Calculations on Y7Cu16TiO32 [P1] with r²SCAN+U yield an enthalpy of formation of -1.90 eV per atom.
With hybrid DFT (HSE06), we obtain for Cd₂ZnO₃ [Cmc2₁, no. 36] (carriers: electrons) (remark: or more) a smallest HSE06 direct gap between the first and second conduction bands near the band edge of 3 eV.
With DFT (r2SCAN), we obtain for the (10-12) surface of Ag₁₈FeN₆Se₅O₁₈ [P3, no. 143] (remark: may be polar) a surface energy γ of 0.57 J/m².
Calculations on Ti₃GeO₈ [C222, no. 21] (start: r²SCAN) with G₀W₀@r²SCAN yield a G0W0-corrected r2SCAN minimum direct band gap of 4.21 eV and an Eg,dir − Eg (G0W0 on r2SCAN) of 0.03 eV.
With r²SCAN with independent particles and HSE06's gap, where absorption reaches 1 per μm, we obtain for Ga₇SbSe₂₀ [Cm, no. 8] (gap: HSE06, wavelength: 589, thickness: 500) (remark: by direct transitions alone, 0.27 eV above the indirect gap) an absorption onset (α = 1 μm⁻¹) of 1.84 eV.
Calculations on the (11-20) surface of Nb₃S₄ [P6₃/m, no. 176] with DFT (r2SCAN) yield a surface energy γ of 0.92 J/m².
With G₀W₀@r²SCAN (with r²SCAN's spin-orbit coupling added), we obtain for AgAlTeSe [I2₁2₁2₁, no. 24] a calculated direct QP gap (G₀W₀+SOC) of 2.22 eV and a calculated difference between the direct and fundamental band gaps (G0W0+SOC) of 0.00 eV.
In experiments on Zn2TiO4 (spinel, Fd-3m), the density is 5.12 g/cm³. With DFT (r2SCAN), we obtain for dizinc titanate (Zn₂TiO₄) [P4₃22, no. 95] a mass density of 5.33 g/cm3, an energy above the convex hull of competing phases of 12 meV per atom and a cohesive energy of 5.05 eV per atom.
With DFT (r2SCAN), we obtain for Bi₃Nb₁₂VO₃₆ [P1, no. 1] a calculated energy band gap of 1.01 eV.
Calculations on a ruthenium substitutional on boron in c-boron monophosphide with the study of a defect (r²SCAN, against HSE06's band edges) yield a defect formation energy at mid-gap under the most favorable growth conditions of 3.23 eV.
With RPA, on RPBE's structures, we obtain for the (0001) surface of Ta₄AlC₃ [P6₃/mmc, no. 194] a CO adsorption energy (RPA) of -1.71 eV.
With DFT (r2SCAN), we obtain for the (010) surface of Ca₁₆CrSi₇O₃₂ [P1, no. 1] a surface energy γ of 0.98 J/m².
With r²SCAN+rVV10, we obtain for lutetium tetraboride (LuB₄) [P4/mbm, no. 127] (no spin) an enthalpy of formation of -0.61 eV per atom.
With DFT (r2SCAN), we obtain for the (100) surface of C15 ScAl₂ a WF of 3.62 eV.
Calculations on Sc₃InS₆ [R3, no. 146] with r²SCAN+rVV10 yield an Eb (hydrogenic donor) of 45.8 meV, an effective Bohr radius of a hydrogenic donor of 7.4 Å and an ε_static (point-charge screening) of 20.2.
With r²SCAN+rVV10, we obtain for C₄H₄O₃N₂ [P2₁2₁2₁, no. 19] a magnetic moment of 0.00 μ_B/atom.
Calculations on Zn₂InPN₄ [Pc, no. 7] with r²SCAN+rVV10 yield a bulk modulus B0 of 180 GPa.
With DFT (r2SCAN), we obtain for Mg₂Al₂S₅ [P-3m1, no. 164] a r2SCAN-calculated ε_inf of 4.58.
With RPBE, we obtain for ZrCu₄Ag [F-43m, no. 216] a DFT (RPBE) adsorption energy for H* of -0.369 eV, a RPBE-calculated adsorption energy E_ads for CO of -1.05 eV and a DFT-RPBE adsorption energy of atomic hydrogen minus that of CO of 0.68 eV.
With DFT (r2SCAN), we obtain for the (111) surface of purple plague (AuAl₂) an energy of hydrogen adsorption with the regularized-restored SCAN (r²SCAN) functional of -0.272 eV, a CO adsorption energy (r2SCAN) of -0.87 eV and a r2SCAN adsorption energy of H relative to that of CO of 0.60 eV.
With DFT (r2SCAN), we obtain for the (151) surface of YTl₂ [Cmmm, no. 65] (remark: perhaps lowered by a distortion) a surface energy γ of 0.78 J/m².
Calculations on Gd2Ru3Al [P63/mmc] with DFT (r2SCAN) yield a shear modulus G of 40 GPa and a Young modulus of 110 GPa.
With r²SCAN+rVV10, we obtain for NaPb3Cl7 [Cmcm] a bulk modulus B0 of 32 GPa.
Calculations on SrCaSn [Pnma, no. 62] with HSE06+D3 yield an enthalpy of formation of -0.83 eV per atom.